Calculated properties

compound	space group	functional	ΔE_f [eV/atom]
V2MoO8	P21/m	r2SCAN+rVV10	-2.33
Ti15Ga2Sn3	R3m, #160	PBE	-0.29